Calculations on the (3 1 1) face of Sr6In2O [Fm-3m, #225] with DFT (r2SCAN) yield a WF of 2.68 eV.